Calculated properties

Task: estimate the RPBE on r2SCAN geometries result for Bi migration by the vacancy mechanism in ScAl (space group Pm-3m) (on Al's site, paired with a vacancy of Al) (remark: the same calculation in r2SCAN missed its lab check; the whole cell distorts, so it may depend on the cell's size; an upper bound).
Answer: activation energy of diffusion at a fixed vacancy concentration 2.03 eV

Q: What does optB86b-vdW on r2SCAN geometries give for vacancy-assisted Cr migration in TiB2 (titanium diboride) (space group P6/mmm) (substitutional on the Ti site, paired with V_Ti) (remark: the same calculation in r2SCAN missed its lab check; may not be converged with the cell's size)?
A: The activation energy of diffusion at a fixed vacancy concentration is 5.22 eV.

Task: estimate the RPBE on r2SCAN geometries result for vacancy-assisted Sb migration in Ti2AlC (space group P6_3/mmc) (substitutional on the Al site, paired with V_Al) (remark: the same calculation in r2SCAN missed its lab check).
Answer: activation energy of diffusion at a fixed vacancy concentration 0.64 eV

Task: estimate the PBEsol on r2SCAN geometries result for vacancy-assisted Bi migration in TiSi2 (titanium disilicide) (space group Cmcm) (on the Si site, paired with a V_Si, axes a < c < b) (remark: the same calculation in r2SCAN missed its lab check).
Answer: activation energy of diffusion at a fixed vacancy concentration 0.18 eV